barium molybdate(VI) [No. 63]; HSE06; theoretical band gap 5.53 eV [measured: BaMoO4 (scheelite, I41/a): optical gap 4.3 eV (powder, solid-state synthesis at 900 C, crystallite size 154 nm, UV-Vis absorption)]
TiSnS₄ [No. 164], +0.75% biaxial strain in the (0001) plane; SOGGA11-X; theoretical band gap 2.94 eV
Al₄BAs₅ [No. 160]; HSE06; theoretical band gap 1.04 eV
niobium(II) sulfide [No. 187], +2% biaxial strain in the (10-10) plane; LDA; theoretical band gap 0.00 eV
Ag₂Cu₂TiTe₄ [No. 121], +1.5% biaxial strain in the (001) plane; r2SCAN+rVV10; theoretical band gap 1.13 eV
Pd3WSe5 [R3]; optB88-vdW; theoretical band gap 0.00 eV
BaCd₂C₃N₆ [No. 12]; RS-DDH; theoretical band gap 4.35 eV
InAl₃N₃As [No. 6], at 4 GPa; LAK (remark: doubtful: so small a gap may close between the k-points); theoretical band gap 0.05 eV
CaMgVI6 [P312]; HSE06+D3; theoretical band gap 3.97 eV
PtS [P42/m], -4.5% uniaxial strain along [110]; TPSSh; theoretical band gap 0.82 eV [measured: unstrained PtS (tetragonal, B17, P42/mmc): optical gap 0.8 eV (polycrystal)]
TaW [No. 65]; AM05; theoretical band gap 0.00 eV
GaAl₄As₃N₂ [No. 160]; HSE06; theoretical band gap 0.00 eV
La2O [Cmc21]; GGA-PBEsol; theoretical band gap 0.00 eV
Ta₃W₃N₄ [No. 99]; HSE06; theoretical band gap 0.00 eV
Mg₄IrPtSi₂ [No. 187]; HSE06; theoretical band gap 0.00 eV
Rb₂KIrO₆ [No. 225]; GW (G0W0@r2SCAN); theoretical band gap 2.03 eV
InGa₂Al₃P₆ [No. 115], at 1.5 GPa; HSE06; theoretical band gap 2.24 eV
Ti₂RhPtSi₂ [No. 187]; MS-PBEl; theoretical band gap 0.00 eV
Cs₂Ga₂As₂O [No. 12], +6.75% shear strain between [100] and [010]; LDA; theoretical band gap 0.87 eV
Ir₄Sb₄Se₃S [No. 146]; HSE06; theoretical band gap 1.98 eV
Pb₃PtS₇Te [No. 160], on the lattice of Sn3PtS7Te; MS-PBEl (remark: doubtful: the gap is so narrow that the bands may be crossed or inverted); theoretical band gap 0.12 eV
anatase hafnium(IV) oxide; r2SCANh; theoretical band gap 5.90 eV [measured: HfO2 (phase not stated): band gap 5.8 eV (approximate)]
BaCaPH [P63mc]; HISS; theoretical band gap 2.68 eV
Sc₆WO₁₂ [No. 148], on the lattice of Ti6WO12; HISS; theoretical band gap 5.62 eV
post-perovskite magnesium metasilicate; r²SCAN; theoretical band gap 6.02 eV [measured: MgSiO3 (enstatite, Pbca): band gap 8.8 eV (300 K, normal-incidence specular reflectance)]
SnGe₃S₈ [No. 1]; HSE06; theoretical band gap 2.96 eV
In2Al3PAs4 [I-4m2]; GGA-PBEsol; theoretical band gap 0.93 eV
PtSeTe [P-3m1], -2.25% uniaxial strain along [1-100], other dimensions held; HSE06+D3(BJ); theoretical band gap 0.00 eV
zinc orthogermanate [No. 55], on the lattice of Zn2SiO4; HSE06; theoretical band gap 3.97 eV [measured: unstrained Zn2GeO4 (R-3): band gap 4.68 eV]
Al₂Se₅ [No. 12]; HSE06+D3(BJ) (remark: doubtful: the k-points may have missed a band edge, or a crossing of bands); theoretical band gap 2.06 eV
NbCdI₄ [No. 12]; vdW-DF3-opt1; theoretical band gap 0.00 eV
TaPt₂Ni [No. 139]; rev-vdW-DF2; theoretical band gap 0.00 eV